Computed values

formula & space group & system & functional & remark & result \\
\hline
BiAu$_2$In & P1, No. 1 & - & mBEEF & - & DOS within ~0.4 eV of E$_F$ 0.376 states/eV per atom \\
Zr2Pt2S2Te5Se & Cm & - & DFT-LDA & - & DOS within ~0.4 eV of E$_F$ 0.281 states/eV per atom \\
Au$_2$Nb$_3$Hf$_3$ & R32, No. 155 & - & r2SCAN+rVV10 & - & DOS within ~0.4 eV of E$_F$ 0.634 states/eV per atom; excess enthalpy over a mechanical mixture of Pm$\bar{3}$n Nb$_3$Au and Pm$\bar{3}$n Hf$_3$Au -55.83 meV/atom \\
W$_2$Ta$_2$S$_7$Se & P3m1, No. 156 & - & LDA (VWN) & - & DOS within ~0.4 eV of E$_F$ 0.441 states/eV per atom \\
Pt4NiHg & P4/mmm & - & DFT (PBEsol) & - & DOS within ~0.4 eV of E$_F$ 1.051 states/eV per atom; spin polarization P close to the Fermi level -16.11 %; max. Γ phonon freq. (computed cell) 242.8 cm-1; highest spin magnetic moment among all atomic sites 0.758 μB \\
GeAs$_4$STe$_6$ & P$\bar{3}$m1, No. 164 & lattice parameters set to GeSb$_4$STe$_6$ values & DFT-LDA & - & DOS within ~0.4 eV of E$_F$ 0.249 states/eV per atom \\
SrLa$_2$CSn & P4/mmm, No. 123 & - & vdW-DF-C09 & - & DOS within ~0.4 eV of E$_F$ 0.370 states/eV per atom \\
Hf3S2Se2Te2 & C2/m & - & rev-vdW-DF2 & - & DOS within ~0.4 eV of E$_F$ 0.182 states/eV per atom \\
AlCr$_2$C & C2/m, No. 12 & - & HSE06 hybrid DFT & - & DOS within ~0.4 eV of E$_F$ 0.239 states/eV per atom; spin polarization P close to the Fermi level 12.36 %; highest spin magnetic moment among all atomic sites 2.760 μB \\
Lu$_4$Si$_3$GeS$_4$ & I$\bar{4}$2m, No. 121 & - & DFT (PBEsol) & - & DOS within ~0.4 eV of E$_F$ 0.293 states/eV per atom; isotropic shear modulus μ (Hill approximation) 63.33 GPa; Hill-averaged Young's modulus 156.2 GPa; max. Γ phonon freq. (computed cell) 327.4 cm-1; excess enthalpy over a mechanical mixture of P4/nmm LuGeS and P4/nmm LuSiS 2.466 meV/atom; isotropic Poisson ratio (VRH) 0.233 \\
Ag$_2$Sc$_3$In & P4/mmm, No. 123 & - & PBEsol+SOC & - & DOS within ~0.4 eV of E$_F$ 0.956 states/eV per atom \\
CaPd3Au2 & Cmmm & - & HSE06 hybrid DFT & - & DOS within ~0.4 eV of E$_F$ 0.345 states/eV per atom \\
PtSi$_2$ & Fm$\bar{3}$m, No. 225 & - & OFR2 & - & DOS within ~0.4 eV of E$_F$ 0.296 states/eV per atom \\
ZrTiV10 & C2/m & - & r2SCAN+SOC & - & DOS within ~0.4 eV of E$_F$ 1.573 states/eV per atom \\
CaNiPt2Al2 & Cmmm & - & HSE06 hybrid DFT & - & DOS within ~0.4 eV of E$_F$ 0.229 states/eV per atom; isotropic shear modulus μ (Hill approximation) 79.91 GPa; Hill-averaged Young's modulus 199.8 GPa; max. Γ phonon freq. (computed cell) 380.6 cm-1; excess enthalpy over a mechanical mixture of P6/mmm CaNi$_3$Al$_2$ and P6/mmm CaPt$_3$Al$_2$ -40.11 meV/atom; isotropic Poisson ratio (VRH) 0.250 \\
Ga$_2$AlZn$_3$Y$_6$ & Immm, No. 71 & uniaxial [001] strain of +1.2% & DFT (PBEsol) & - & DOS within ~0.4 eV of E$_F$ 0.644 states/eV per atom; strain energy E$_s$ 1.059 meV/atom; uniaxial stress (tension positive) 1.304 GPa \\
PtMn$_3$As & P$\bar{4}$m2, No. 115 & - & r2SCAN meta-GGA & - & DOS within ~0.4 eV of E$_F$ 0.407 states/eV per atom; max. Γ phonon freq. (computed cell) 291.9 cm-1; highest spin magnetic moment among all atomic sites 4.191 μB \\
In$_2$CaSb & C2/m, No. 12 & - & DFT (PBEsol) & - & DOS within ~0.4 eV of E$_F$ 0.431 states/eV per atom \\
Ba2Sr2Zn4Si3Ge & I4mm & - & BLYP & doubtful & DOS within ~0.4 eV of E$_F$ 0.199 states/eV per atom \\
Zr2S & P-3m1 & - & DFT-LDA & - & DOS within ~0.4 eV of E$_F$ 0.558 states/eV per atom \\
AgTa$_2$Br$_{12}$ & P$\bar{1}$, No. 2 & - & r2SCAN+D3(BJ) & - & DOS within ~0.4 eV of E$_F$ 0.288 states/eV per atom \\
WBaO$_3$ & Pm$\bar{3}$m, No. 221 & - & AM05 & - & DOS within ~0.4 eV of E$_F$ 0.338 states/eV per atom \\
Mn$_3$V$_6$Ti$_2$Hf & Immm, No. 71 & - & r2SCAN+rVV10+SOC & - & DOS within ~0.4 eV of E$_F$ 0.976 states/eV per atom \\
Nb$_2$Se$_3$Te & P$\bar{6}$m2, No. 187 & - & r2SCAN+D3(BJ) & - & DOS within ~0.4 eV of E$_F$ 0.772 states/eV per atom; isotropic shear modulus μ (Hill approximation) 17.27 GPa; Hill-averaged Young's modulus 45.30 GPa; elastic constant C$_{11}$ 106.1 GPa; elastic constant C$_{12}$ 42.58 GPa; elastic constant C$_{13}$ 16.51 GPa \\